First-principles data

## ordered GeTe0.25Se0.75, two-dimensional structure
HSE06 results
computed band gap: 1.5 eV

## fluorite-type Al2Cu (#225), tin atom occupying an aluminum lattice site, 1/16 substitution
SevenNet-0 (machine-learned potential) results
substitution energy E_sub: 0.6 eV